Computed values

formula	symmetry	system	functional	remark	result
an adatom of Cl on free-standing monolayer GeS (puckered)	-	-	dielectric-dependent range-separated hybrid r2SCAN	one charge is never the lowest in HSE06 (negative U); such values missed their lab check	(0/+) charge transition level above the VBM 1.57 eV; donor ionization energy (0/+) 1.89 eV; Fermi-level position of the +1/0 charge-state transition, with the vacuum level as zero -4.57 eV; acceptor ionization energy (-/0) 1.54 eV; (-/0) charge transition level below the CBM 1.93 eV; Fermi-level position of the 0/-1 charge-state transition, with the vacuum level as zero -4.61 eV
m-HfO2	-	defect pair of nitrogen replacing oxygen and the hydrogen interstitial, on the O site with 3 Hf neighbours at a mean 2.08 Å, net spin 1 μB at charge +1 and 0 μB at charge 0	HSE06	one charge is never the lowest (negative U)	(0/+) charge transition level above the VBM 1.17 eV; donor ionization energy (0/+) 4.55 eV
single Y adatom on a freestanding 1T-SnS2 monolayer	-	-	r2SCAN+rVV10	such values missed their lab check	(+/2+) charge transition level above the VBM -0.09 eV; (+/2+) charge transition level below the CBM 2.04 eV; Fermi-level position of the +2/+1 charge-state transition, with the vacuum level as zero -7.20 eV
sapphire (Al2O3)	-	platinum interstitial, in its lowest form at each charge	DD-r2SCAN	not checked against measurements	(0/+) charge transition level above the VBM 5.27 eV; ∂(ε(+1/0) − E_VBM)/∂P 19 meV/GPa; shift per unit pressure of the (+1/0) trap depth measured from the conduction band edge, E_C − E_T 32 meV/GPa
diamond (C)	-	substitutional hafnium dopant	r2SCAN with HSE06 band edges	not converged with the cell's size; spin-orbit coupling matters here, and is left out; less sure for a partly filled d or f shell; the host's gap may be too narrow	acceptor ionization energy (-/0) 4.93 eV; (-/0) charge transition level below the CBM 0.37 eV
Y substitutional at the W site of freestanding single-layer 2H-WS2	-	-	r2SCAN+rVV10	such values missed their lab check	(0/+) charge transition level above the VBM -0.13 eV; donor ionization energy (0/+) 2.11 eV; Fermi-level position of the +1/0 charge-state transition, with the vacuum level as zero -6.08 eV; acceptor ionization energy (-/0) 0.78 eV; (-/0) charge transition level below the CBM 1.19 eV; Fermi-level position of the 0/-1 charge-state transition, with the vacuum level as zero -5.17 eV
cubic perovskite SrTiO3	-	silicon interstitial	DD-RSH-CAM + a hydrogenic model with r2SCAN's band mass	a lower state may be missing; this method missed its lab check	(0/+) charge transition level above the VBM 4.27 eV; donor ionization energy (0/+) 0.00 eV
Zn on Mo's site in free-standing monolayer 2H-MoTe2	-	-	rev-vdW-DF2	such values missed their lab check	(2-/-) charge transition level above the VBM 1.30 eV; (2-/-) charge transition level below the CBM -0.19 eV; Fermi-level position of the -1/-2 charge-state transition, with the vacuum level as zero -3.78 eV
extra Sn atom on the surface of free-standing puckered monolayer SnS	-	-	r2SCAN+rVV10	such values missed their lab check	(+/2+) charge transition level above the VBM 0.55 eV; (+/2+) charge transition level below the CBM 1.31 eV; Fermi-level position of the +2/+1 charge-state transition, with the vacuum level as zero -4.40 eV; (0/+) charge transition level above the VBM 0.86 eV; donor ionization energy (0/+) 1.01 eV; Fermi-level position of the +1/0 charge-state transition, with the vacuum level as zero -4.09 eV
Cr substitutional at the Mo site of freestanding single-layer 2H-MoS2	-	-	r2SCAN+rVV10 with spin–orbit coupling	such values missed their lab check	(0/+) charge transition level above the VBM -0.30 eV; donor ionization energy (0/+) 2.03 eV; Fermi-level position of the +1/0 charge-state transition, with the vacuum level as zero -6.43 eV; acceptor ionization energy (-/0) 1.64 eV; (-/0) charge transition level below the CBM 0.09 eV; Fermi-level position of the 0/-1 charge-state transition, with the vacuum level as zero -4.48 eV
4H-SiC	-	ruthenium replacing silicon, on the 2b site with 4 C neighbours at a mean 1.89 Å	G0W0 from r2SCAN + r2SCAN relaxation energies	less sure for a partly filled d or f shell; the host's gap may be too narrow; not converged with the cell's size; not checked against measurements	(0/+) charge transition level above the VBM 0.97 eV; acceptor ionization energy (-/0) 2.87 eV
cubic Y2O3	Ia-3	Sn on Y's site, on the 8a site with 6 O neighbours at a mean 2.28 Å	r2SCAN with HSE06 band edges	the carriers may be the host's own; a charge may not be stable; the host's gap may be too narrow; this method missed its lab check	(2-/-) charge transition level above the VBM 5.35 eV; (2-/-) charge transition level below the CBM 0.30 eV
YAl3N4	Cm	magnesium replacing yttrium, an ordered alloy	r2SCAN with HSE06 band edges	the host's gap may be too narrow; this method missed its lab check	(0/+) charge transition level above the VBM 0.58 eV; donor ionization energy (0/+) 3.13 eV; acceptor ionization energy (-/0) 1.19 eV; (-/0) charge transition level below the CBM 2.52 eV
C substitutional at the Se site of freestanding single-layer 1T-HfSe2	-	-	HSE06	depends on the cell's size; one charge is never the lowest in HSE06 (negative U); such values missed their lab check	acceptor ionization energy (-/0) 0.61 eV; (-/0) charge transition level below the CBM 0.75 eV; Fermi-level position of the 0/-1 charge-state transition, with the vacuum level as zero -5.53 eV
β-Si3N4	P63/m	iridium replacing silicon	HSE06	spin-orbit coupling matters here, and is left out; less sure for a partly filled d or f shell; the host's gap may be too narrow	(0/+) charge transition level above the VBM 1.62 eV; donor ionization energy (0/+) 4.15 eV; acceptor ionization energy (-/0) 2.75 eV; (-/0) charge transition level below the CBM 3.02 eV; (3-/-) charge transition level above the VBM 3.96 eV; (3-/-) charge transition level below the CBM 1.81 eV
B-Ta2O5	C2/c	sulfur replacing oxygen, on the 4e site with 2 Ta neighbours at a mean 1.91 Å	HSE06	an unsure finite-size correction; the host's gap is unsure	(0/6+) charge transition level above the VBM 2.21 eV; (0/6+) charge transition level below the CBM 2.55 eV
m-ZrO2	-	defect pair of carbon replacing oxygen and nitrogen replacing oxygen, in its lowest form at each charge	HSE06	not checked against measurements	(2+/3+) charge transition level above the VBM 2.97 eV; ∂(ε(+3/+2) − E_VBM)/∂P -16 meV/GPa; shift per unit pressure of the (+3/+2) trap depth measured from the conduction band edge, E_C − E_T 13 meV/GPa
monoclinic As2Se3	P21/c	interstitial Mg	HSE06	not converged with the cell's size; a lower state may be missing; this method missed its lab check	(0/2+) charge transition level above the VBM 1.48 eV; (0/2+) charge transition level below the CBM 0.58 eV
GeSi3	P-4m2	titanium replacing silicon, an ordered alloy, on the 2g site with 2 Si + 2 Ge neighbours at a mean 2.38 Å	HSE06	less sure for a partly filled d or f shell; a charge may not be stable; this method missed its lab check	acceptor ionization energy (-/0) 0.82 eV; (-/0) charge transition level below the CBM 0.11 eV
ferroelectric LiNbO3	R3c	copper replacing lithium	G0W0 from r2SCAN + r2SCAN relaxation energies	less sure for a partly filled d or f shell; the host's gap is unsure; a doubtful quasiparticle; not converged with the cell's size; not checked against measurements	(0/+) charge transition level above the VBM 3.79 eV
wurtzite GaN	P63mc	rhodium interstitial, net spin 2 μB at charge +1 and 1 μB at charge 0	DD-r2SCAN	-	(0/+) charge transition level above the VBM 2.29 eV; donor ionization energy (0/+) 1.40 eV
fluorite CaF2	-	defect pair of oxygen replacing fluorine and the hydrogen interstitial, in its lowest form at each charge	r²SCAN	the pair may not be bound; one charge would lose its carrier to a band; not checked against measurements	(+/2+) charge transition level above the VBM -0.05 eV; ∂(ε(+2/+1) − E_VBM)/∂P -56 meV/GPa; shift per unit pressure of the (+2/+1) trap depth measured from the conduction band edge, E_C − E_T 124 meV/GPa
free-standing GaSe monolayer with Cd at the Ga site	-	-	r2SCAN+rVV10	such values missed their lab check	(0/+) charge transition level above the VBM -0.06 eV; donor ionization energy (0/+) 2.65 eV; Fermi-level position of the +1/0 charge-state transition, with the vacuum level as zero -6.14 eV; acceptor ionization energy (-/0) 0.82 eV; (-/0) charge transition level below the CBM 1.77 eV; Fermi-level position of the 0/-1 charge-state transition, with the vacuum level as zero -5.26 eV
rhombohedral YOF	R-3m	interstitial N	DD-RSH-CAM	a lower state may be missing; the guest may have taken a host atom's site; the host's gap may be too wide; this method missed its lab check	(3-/-) charge transition level above the VBM 5.35 eV; (3-/-) charge transition level below the CBM 3.17 eV